Calculated properties

ordered Ta0.25Nb0.75C [#187], +1.6% biaxial strain parallel to (0001) by optB86b-vdW (remark: doubtful) -> mean density of states in a window of roughly ±0.2 eV centred on EF 0.476 states/eV per atom